crystal, case, functional, remark, result
bare (110)-oriented NiAl surface, "ordered monolayer of the amine C6H7N (R-NH2 → RNH2*, R = phenyl)", optB88-vdW on rev-vdW-DF2 geometries, "not checked against measurements; a small difference, which magnifies errors", differential reaction energy per molecule from 3.46 to 4.33 molecules/nm² (negative = favorable) -0.8 eV
H-capped Si(110) (every first-layer Si bearing a single H), "ordered monolayer of the alkyne C20H38 (Si-H* + R-C≡CH → Si-CH=CHR*, R = octadecyl)", rev-vdW-DF2, "not checked against measurements; a small difference, which magnifies errors", differential reaction energy per molecule from 3.19 to 4.79 molecules/nm² (negative = favorable) -3.3 eV
bare Cu(110), "ordered monolayer of the thiol C12H26S (R-SH → RS* + ½ H2, R = dodecyl)", optB88-vdW on rev-vdW-DF2 geometries, "not checked against measurements; without the metal adatoms that real thiolates bind; a thicker slab binds a little more weakly; a small difference, which magnifies errors", differential reaction energy per molecule from 3.72 to 4.46 molecules/nm² (negative = favorable) -3.4 eV; differential reaction energy per molecule from 4.46 to 5.58 molecules/nm² (negative = favorable) -2.9 eV
pristine (111) facet of Ag, "ordered monolayer of the phosphonic acid C11H25O4P (R-PO(OH)2 → RPO3H* + ½ H2, R = 11-hydroxyundecyl)", r2SCAN+rVV10 on rev-vdW-DF2 geometries, "not checked against measurements; a small difference, which magnifies errors", differential reaction energy per molecule from 3.47 to 3.97 molecules/nm² (negative = favorable) -2.9 eV; differential reaction energy per molecule from 3.97 to 4.63 molecules/nm² (negative = favorable) -2.3 eV
adsorbate-free rutile-type TiO₂(110), "ordered monolayer of the sulfonic acid C4H10O3S (R-SO3H → RSO3* + H*, R = butyl, H* on a surface anion)", optB88-vdW on rev-vdW-DF2 geometries, "not checked against measurements; sensitive to the slab's thickness; a small difference, which magnifies errors; at one density or more, not every molecule is bonded to the surface; at one density or more, protons moved, so the layer isn't quite the equation's product", differential reaction energy per molecule from 3.49 to 5.23 molecules/nm² (negative = favorable) -1.2 eV
bare Ti(0001), "ordered monolayer of the amine C8H19N (R-NH2 → RNH2*, R = octyl)", rev-vdW-DF2, "not checked against measurements; r2SCAN+rVV10's magnetism here may be an artefact; a small difference, which magnifies errors; at one density or more, without spin, though the layer may be magnetic", differential reaction energy per molecule from 3.85 to 4.49 molecules/nm² (negative = favorable) -1.5 eV; differential reaction energy per molecule from 4.49 to 5.39 molecules/nm² (negative = favorable) -0.7 eV
bare (101̄0)-oriented GaN surface, "ordered monolayer of the carboxylic acid C7H6O2 (R-COOH → RCOO* + H*, R = phenyl, H* on a surface anion)", optB88-vdW on rev-vdW-DF2 geometries, "not checked against measurements; a small difference, which magnifies errors", differential reaction energy per molecule from 2.43 to 3.04 molecules/nm² (negative = favorable) -4.2 eV; differential reaction energy per molecule from 3.04 to 4.06 molecules/nm² (negative = favorable) -2.8 eV
clean α-Al₂O₃(11̄02) surface, "ordered monolayer of the alcohol C8H18O (R-OH → RO* + H*, R = octyl, H* on a surface anion)", BEEF-vdW on rev-vdW-DF2 geometries, "not checked against measurements; a small difference, which magnifies errors", differential reaction energy per molecule from 2.74 to 4.11 molecules/nm² (negative = favorable) -1.9 eV
bare (100)-oriented ZrN surface, "ordered monolayer of the amine C18H39N (R-NH2 → RNH2*, R = octadecyl)", rev-vdW-DF2, "not checked against measurements; a small difference, which magnifies errors", differential reaction energy per molecule from 3.18 to 3.82 molecules/nm² (negative = favorable) -2.5 eV; differential reaction energy per molecule from 3.82 to 4.77 molecules/nm² (negative = favorable) -1.8 eV
pristine (111) facet of Ir, "ordered monolayer of the amine C10H6F17N (R-NH2 → RNH2*, R = 1H,1H,2H,2H-perfluorodecyl)", BEEF-vdW on rev-vdW-DF2 geometries, "not checked against measurements; a thicker slab probably binds a little more strongly; a small difference, which magnifies errors", differential reaction energy per molecule from 2.24 to 2.62 molecules/nm² (negative = favorable) -1.6 eV; differential reaction energy per molecule from 2.62 to 3.14 molecules/nm² (negative = favorable) -1.5 eV
clean θ-TaN(0001) slab terminated in Ta, "ordered monolayer of the carboxylic acid C7H6O2 (R-COOH → RCOO* + ½ H2, R = phenyl)", rev-vdW-DF2, "not checked against measurements; the uncoated surface has a lower, rebuilt form; a small difference, which magnifies errors; at one density or more, a carboxylate has bent over, and binds through its carbon too; at one density or more, a packing with broken molecules is lower, so the layer may not last; at one density or more, a ring has leant over, and binds through its carbons", differential reaction energy per molecule from 3.84 to 4.48 molecules/nm² (negative = favorable) -2.0 eV
bare MgO(100), "ordered monolayer of the sulfonic acid C6H6O3S (R-SO3H → RSO3* + H*, R = phenyl, H* on a surface anion)", rev-vdW-DF2, "not checked against measurements; a small difference, which magnifies errors", differential reaction energy per molecule from 3.25 to 3.79 molecules/nm² (negative = favorable) -2.6 eV; differential reaction energy per molecule from 3.79 to 4.55 molecules/nm² (negative = favorable) -1.0 eV
adsorbate-free rutile-type SnO₂(110), "ordered monolayer of the carboxylic acid C12H22O2 (R-COOH → RCOO* + H*, R = undec-10-enyl, H* on a surface anion)", BEEF-vdW on rev-vdW-DF2 geometries, "not checked against measurements; sensitive to the slab's thickness; a small difference, which magnifies errors; at one density or more, not every molecule is bonded to the surface; at one density or more, protons moved, so the layer isn't quite the equation's product", differential reaction energy per molecule from 3.11 to 4.66 molecules/nm² (negative = favorable) -0.9 eV
adsorbate-free rutile-type GeO₂(110), "ordered monolayer of the carboxylic acid C7H6O2 (R-COOH → RCOO* + H*, R = phenyl, H* on a surface anion)", r2SCAN+rVV10 on rev-vdW-DF2 geometries, "not checked against measurements; sensitive to the slab's thickness; a small difference, which magnifies errors", differential reaction energy per molecule from 2.80 to 3.74 molecules/nm² (negative = favorable) -2.0 eV; differential reaction energy per molecule from 3.74 to 4.20 molecules/nm² (negative = favorable) -1.4 eV
pristine (110) facet of Mo, "ordered monolayer of the phosphonic acid C7H9O3P (R-PO(OH)2 → RPO3H* + ½ H2, R = benzyl)", rev-vdW-DF2, "not checked against measurements; a small difference, which magnifies errors", differential reaction energy per molecule from 3.58 to 4.09 molecules/nm² (negative = favorable) -3.9 eV; differential reaction energy per molecule from 4.09 to 4.77 molecules/nm² (negative = favorable) -1.8 eV
β-Si3N4(0001) with 6.0 OH and 6.0 NH per nm², "ordered monolayer of the silanetriol C11H24O3Si (O-H* + R-Si(OH)3 → O-Si(OH)2R* + H2O, R = undec-10-enyl)", optB88-vdW on rev-vdW-DF2 geometries, "not checked against measurements; the silanes aren't cross-linked; the uncoated surface has a lower, rebuilt form; a small difference, which magnifies errors", differential reaction energy per molecule from 2.00 to 4.00 molecules/nm² (negative = favorable) -1.0 eV